Computed values

Calculations on amorphous Al51Lu41Hf8 oxide with r2SCAN with HSE06's shift (remark: a learned potential made the glass) yield a calculated band gap energy by the Tauc method of 5.63 eV and a refractive index at a wavelength of 633 nm of 1.832. With r2SCAN with HSE06's shift, we obtain for amorphous Si$_{25.5}$Mg$_{17.7}$O$_{32.9}$N$_{23.8}$ (remark: a learned potential made the glass) a calculated band gap energy by the Tauc method of 4.78 eV and a refractive index at a wavelength of 633 nm of 1.773. Calculations on amorphous Al$_{23.2}$Nb$_{12}$O$_{64.8}$ with r2SCAN with HSE06's shift (remark: a learned potential made the glass) yield a calculated band gap energy by the Tauc method of 4.29 eV and a refractive index at a wavelength of 633 nm of 1.909. Calculations on amorphous Al38Ti37Hf19Zr6 oxide with r2SCAN with HSE06's shift (remark: a learned potential made the glass) yield a calculated band gap energy by the Tauc method of 4.31 eV and a refractive index at a wavelength of 633 nm of 2.071. With r2SCAN with HSE06's shift, we obtain for amorphous Zr63Al22Si8Hf7 oxide (remark: a learned potential made the glass) a calculated band gap energy by the Tauc method of 5.23 eV and a refractive index at a wavelength of 633 nm of 2.047. With r2SCAN with HSE06's shift, we obtain for amorphous Hf82Zr10La8 oxynitride with 42% N (remark: a learned potential made the glass) a calculated band gap energy by the Tauc method of 3.37 eV and a refractive index at a wavelength of 633 nm of 2.423. With r2SCAN with HSE06's shift, we obtain for amorphous Si19Sb15Te66 (remark: a learned potential made the glass; this method failed a lab check: Tauc gap, between like materials) a calculated band gap energy by the Tauc method of 0.978 eV. Calculations on amorphous Hf82Ta11Y7 oxide with r2SCAN with HSE06's shift (remark: a learned potential made the glass) yield a calculated band gap energy by the Tauc method of 5.15 eV and a refractive index at a wavelength of 633 nm of 2.080.